{"formula": "Mg6Pt8ZnCd intermetallic", "sg": "Cmmm", "xc": "DFT-r2SCAN", "volume [A^3/atom]": 15.5}
{"formula": "SrCu3Si4O12", "sg": "Im-3", "xc": "MACE-MPA-0 (machine-learned potential)", "vL (polycrystal) [km s⁻¹]": 9.085, "transverse elastic wave velocity in the polycrystal [km s⁻¹]": 5.261, "θD from elastic constants [K]": 837.4}